compound	case	functional	remark	log10 of the rate per vacant site in s⁻¹ for barrier crossing from the gas phase, 1 Torr and 150 °C	log10 of the rate per vacant site in s⁻¹ for barrier crossing from the gas phase, 1 Torr and 250 °C	log10 of the rate per vacant site in s⁻¹ for barrier crossing from the gas phase, 1 Torr and 350 °C	log10 k (k in s⁻¹) at 150 °C, starting from the adsorbed state	log10 k (k in s⁻¹) at 250 °C, starting from the adsorbed state	log10 k (k in s⁻¹) at 350 °C, starting from the adsorbed state
amorphous SiO2 with 4.1 F per nm²	ligand transfer F* + AlCl2(CH3) → Cl* + AlFCl(CH3), which hands Cl to a top Si atom (originally bonded to 3 O and 1 F), 1.45 nm² cell	transition-state theory on rev-vdW-DF2//r2SCAN+rVV10	r2SCAN+rVV10 missed its lab check on barriers; a higher saddle may lie on the way; one patch of a glass that a learned potential made; the surface is metastable, as it has a lower form	-3.6	-2.9	-2.4	1.0	3.1	4.6